1. C5H12ClNO (space group P21/c): r2SCAN+rVV10 average C Bader charge 0.17 e, average H Bader charge 0.16 e, average O Bader charge -1.28 e, average N Bader charge -1.11 e, average Cl Bader charge -0.33 e